Computed values

Calculations on interstitial N in zinc-blende BP (space group F-43m) (charge -1, no free-carrier scattering, 1e20 defects/cm³) with HSE06 (partly with r2SCAN force constants) + T-matrix and Boltzmann transport (remark: the same calculation in r2SCAN missed its lab check on dopants that give free carriers; may not be converged in the phonon mesh; from a small supercell, whose images affect the defect strongly; rough, as an atom is too loosely held to be harmonic) yield a κ_L reduction at room temperature of 48 % and an additional thermal resistivity at room temperature of 1.7 m K/kW. Calculations on Zr_Mg in MgO (space group Fm-3m) (charge +1, 1 unpaired electron, no free-carrier scattering, 1e20 defects/cm³) with r2SCAN + T-matrix and Boltzmann transport (remark: this method missed its lab check on dopants that give free carriers; the defect's scattering is probably a little low; leaves out scattering by the defect's spin or reorientation) yield a κ_L reduction at room temperature of 28 % and an additional thermal resistivity at room temperature of 7.3 m K/kW.